Computed values

| formula | space group | system | method | remark | result |
|---|---|---|---|---|---|
| MgO | Fm-3m | Pd on Mg's site, in its lowest form at each charge | r²SCAN | not checked against measurements | defect relaxation volume for q = 0 5.8 Å^3 |
| intermetallic Ni2Al3 | P-3m1 | Co_i | r²SCAN | it's magnetic in only some functionals | defect relaxation volume (180-site supercell) 2.3 Å^3; d_min(defect–Al) 2.48 angstrom; QTAIM charge of the Co defect atom -1.53 e; m_loc(Co defect), sign relative to the total moment of the cell 1.23 μB |
| 3C-SiC | - | Zn_i, most stable configuration on the diffusion path | HSE06 | not checked against measurements | relaxation volume for q = +2, E_F at the VBM 12.2 Å^3; relaxation volume of the defect with charge +2, electron chemical potential at the CBM 11.4 Å^3 |
| fluorite-type CoSi2 | - | Rh_Co | PBEsol | not checked against measurements | Ω_rel 6.7 Å^3; rate of change of formation energy with (001) in-plane biaxial tensile strain -64 meV/%; ∂E_form/∂ε for [100] uniaxial loading with free lateral relaxation, tensile strain positive -20 meV/% |
| β-Si3N4 | - | Ar_i, most stable configuration on the diffusion path | PBEsol | not checked against measurements | defect relaxation volume for q = 0 4.8 Å^3 |
| aluminum nitride AlN | - | Si_Al-Vac_Al associate, lowest-energy configuration for each charge state | r²SCAN | not checked against measurements | relaxation volume for q = -1, E_F at the VBM 0.6 Å^3; relaxation volume of the defect with charge -1, electron chemical potential at the CBM -6.2 Å^3; sensitivity of the defect formation energy to biaxial tensile strain in the (001) plane, charge state -1, electron chemical potential at the VBM -132 meV/%; strain sensitivity of the defect formation energy under [100] uniaxial tensile stress, signed minimum over orientations (q = -1, Fermi level at VBM) -70 meV/%; upper limit over orientations of the formation energy vs. tensile strain slope, uniaxial stress along [100], charge -1, Fermi energy at the valence band edge -18 meV/% |
| intermetallic IrAl | Pm-3m | O substituting for Ir in an off-center position | r²SCAN | - | defect relaxation volume (216-site supercell) -2.6 Å^3; d_min(defect–Al) 2.00 angstrom; displacement of the O defect atom from its site center 1.17 angstrom; QTAIM charge of the O defect atom -1.66 e |
| indium gallium zinc oxide InGaZnO4 | P2/m | W_In-Vac_Ga associate, cation-ordered structure, lowest-energy configuration for each charge state | HSE06 | not checked against measurements | relaxation volume for q = +2, E_F at the VBM 6.7 Å^3; relaxation volume of the defect with charge +2, electron chemical potential at the CBM 14.1 Å^3 |
| Ru | P6_3/mmc | O_i migration, rate-limiting transition state for 3D diffusion, O adjacent to 3 Ru | r²SCAN | rough, from a coarse k-mesh | Ω_rel 11.2 Å^3 |
| khatyrkite (CuAl2) | - | Ag_Al | PBEsol | not checked against measurements | Ω_rel 0.9 Å^3; rate of change of formation energy with (001) in-plane biaxial tensile strain -48 meV/%; ∂E_form/∂ε for [100] uniaxial loading with free lateral relaxation, tensile strain positive -16 meV/% |
| theta-Al2O3 | - | Mg_Al, lowest-energy configuration for each charge state | DD-r2SCAN | not checked against measurements | defect relaxation volume for q = 0 6.1 Å^3 |
| Al | Fm-3m | Ag_Al | r²SCAN | - | defect relaxation volume (216-site supercell) 1.9 Å^3; d_min(defect–Al) 2.84 angstrom |
| β-Ga2O3 | C2/m | interstitial N, in its lowest form at each charge | r²SCAN | not checked against measurements | relaxation volume for q = +1, E_F at the VBM 11.2 Å^3; relaxation volume of the defect with charge +1, electron chemical potential at the CBM 18.4 Å^3 |
| anatase (TiO2) | - | Cr_Ti, lowest-energy configuration for each charge state | HSE06 | not checked against measurements | relaxation volume for q = +1, E_F at the VBM -0.9 Å^3; relaxation volume of the defect with charge +1, electron chemical potential at the CBM -1.1 Å^3 |
| m-ZrO2 | - | Cd_Zr, lowest-energy configuration for each charge state | r²SCAN | not checked against measurements | defect relaxation volume for q = 0 7.1 Å^3; biaxial strain coefficient of the formation energy, (001) plane, tensile strain positive, charge state q = 0 -157 meV/%; strain derivative of the defect formation energy under uniaxial tension along [100], charge state 0 -74 meV/% |
| CsCl-type RuAl | - | Nb_Ru | PBEsol | not checked against measurements | Ω_rel 6.8 Å^3; rate of change of formation energy with (001) in-plane biaxial tensile strain -98 meV/%; ∂E_form/∂ε for [100] uniaxial loading with free lateral relaxation, tensile strain positive -33 meV/% |
| Si | - | B_Si-N_Si associate, lowest-energy configuration for each charge state | r²SCAN | - | defect relaxation volume for q = 0 -29.3 Å^3; biaxial strain coefficient of the formation energy, (001) plane, tensile strain positive, charge state q = 0 225 meV/%; rate of change of the formation energy with uniaxial-stress tensile strain along [110], q = 0, lowest value over orientations 34 meV/%; dE_f/dε for uniaxial stress ∥ [110] (ε > 0 in tension, q = 0, max. over orientations) 176 meV/% |
| hafnium zirconium oxide HfZrO4 | Pc | H_i, ordered alloy, at the energy minimum of the migration path | PBEsol | a rival form or path lies close; not checked against measurements | relaxation volume for q = +1, E_F at the VBM 1.4 Å^3; relaxation volume of the defect with charge +1, electron chemical potential at the CBM 3.7 Å^3 |
| quartz-type GeO2 | - | Al_Ge, lowest-energy configuration for each charge state | HSEsol | not checked against measurements | relaxation volume for q = -1, E_F at the VBM 3.8 Å^3; relaxation volume of the defect with charge -1, electron chemical potential at the CBM -3.3 Å^3; sensitivity of the defect formation energy to biaxial tensile strain in the (001) plane, charge state -1, electron chemical potential at the VBM -26 meV/%; strain sensitivity of the defect formation energy under [100] uniaxial tensile stress, signed minimum over orientations (q = -1, Fermi level at VBM) -13 meV/%; upper limit over orientations of the formation energy vs. tensile strain slope, uniaxial stress along [100], charge -1, Fermi energy at the valence band edge -2 meV/% |
| CuAu-I ordered InGaAs2 | P-4m2 | O_i, ordered alloy, at the energy minimum of the migration path | PBEsol | a rival form or path lies close; not checked against measurements | defect relaxation volume for q = 0 13.1 Å^3 |
| intermetallic Al5W | P6_322 | Al_W | r²SCAN | - | defect relaxation volume (216-site supercell) 6.2 Å^3 |
| zircon-type HfSiO4 | - | B_Si, lowest-energy configuration for each charge state | HSE06 | not checked against measurements | defect relaxation volume for q = 0 -5.6 Å^3 |
| intermetallic AuAl2 | Fm-3m | V_Al–N complex, N coordinated by 4 Al, one Au displaced from its lattice site onto the Al sublattice | r²SCAN | rough, from a coarse k-mesh | Ω_rel -9.0 Å^3 |
| C | Fd-3m | Si on C's site next to a vacancy of C, in its lowest form at each charge | HSE06 | - | relaxation volume for q = -1, E_F at the VBM 3.0 Å^3; relaxation volume of the defect with charge -1, electron chemical potential at the CBM 2.2 Å^3; biaxial strain coefficient of the defect formation energy ((001) plane, tensile positive), lowest value over all orientations, charge state -1, Fermi energy at the valence-band edge -199 meV/%; maximum dE_f/dε over defect orientations for biaxial tensile strain in the (001) plane, q = -1, E_F at the VBM -135 meV/%; strain sensitivity of the defect formation energy under [110] uniaxial tensile stress, signed minimum over orientations (q = -1, Fermi level at VBM) -265 meV/%; upper limit over orientations of the formation energy vs. tensile strain slope, uniaxial stress along [110], charge -1, Fermi energy at the valence band edge 81 meV/% |
| zirconium silicide ZrSi2 | Cmcm | F substituting for Si in an off-center position, 4c Si position, closest atom Si at 2.39 Å | r²SCAN | another form has nearly the same energy | defect relaxation volume (216-site supercell) -0.1 Å^3; d_min(defect–Zr) 2.23 angstrom; displacement of the F defect atom from its site center 0.75 angstrom; QTAIM charge of the F defect atom -0.85 e |
| quartz (SiO2) | P3_221 | Al_Si, lowest-energy configuration for each charge state | HSE06 | not checked against measurements | relaxation volume for q = -1, E_F at the VBM 11.1 Å^3; relaxation volume of the defect with charge -1, electron chemical potential at the CBM -5.8 Å^3; sensitivity of the defect formation energy to biaxial tensile strain in the (001) plane, charge state -1, electron chemical potential at the VBM -46 meV/%; strain sensitivity of the defect formation energy under [100] uniaxial tensile stress, signed minimum over orientations (q = -1, Fermi level at VBM) -30 meV/%; upper limit over orientations of the formation energy vs. tensile strain slope, uniaxial stress along [100], charge -1, Fermi energy at the valence band edge -6 meV/% |
| RhAl | Pm-3m | Rh vacancy at the antiphase boundary on (110), with a shift of 1/2[1-11], after sliding sideways from the ideal structure | r²SCAN | - | V_rel (far from the fault) -4.3 Å^3 |
| nickel silicide NiSi2 | Fm-3m | Ti_i | r²SCAN | the real crystal may never be dilute in its defects | defect relaxation volume (192-site supercell) 13.5 Å^3; d_min(defect–Si) 2.46 angstrom; QTAIM charge of the Ti defect atom 1.08 e |
| diamond-cubic Ge | Fd-3m | interstitial Fe, in its lowest form at each charge | r²SCAN | - | relaxation volume for q = +1, E_F at the VBM 9.1 Å^3; relaxation volume of the defect with charge +1, electron chemical potential at the CBM 16.5 Å^3; sensitivity of the defect formation energy to biaxial tensile strain in the (001) plane, charge state +1, electron chemical potential at the VBM -53 meV/%; strain sensitivity of the defect formation energy under [110] uniaxial tensile stress, signed minimum over orientations (q = +1, Fermi level at VBM) -30 meV/%; upper limit over orientations of the formation energy vs. tensile strain slope, uniaxial stress along [110], charge +1, Fermi energy at the valence band edge -22 meV/% |
| C54-TiSi2 | - | As_Si | r²SCAN | not checked against measurements | Ω_rel 2.4 Å^3; rate of change of formation energy with (001) in-plane biaxial tensile strain -47 meV/%; ∂E_form/∂ε for [100] uniaxial loading with free lateral relaxation, tensile strain positive -22 meV/% |
| Ti5Si3 | P63/mcm | O migration by the interstitial mechanism, at the highest saddle for diffusion along [001], O next to 3 Ti | r²SCAN | rough, from a coarse k-mesh | Ω_rel 7.3 Å^3 |
| BN | F-43m | Ga_B-Vac_B associate, most stable configuration on the diffusion path | PBEsol | not checked against measurements | relaxation volume for q = -3, E_F at the VBM 12.8 Å^3; relaxation volume of the defect with charge -3, electron chemical potential at the CBM 11.5 Å^3 |